Computed values

Within DFT-r2SCAN, Al in the Σ7 (0001) twist grain boundary of HCP Ru (on a Ru site at a distance of 1.1 Å from the grain boundary plane, 1 solute atom per 1.33 nm² of boundary) (remark: this method missed its lab check) is found to have a segregation energy from a substitutional site in bulk Ru (negative if bound) of -0.48 eV.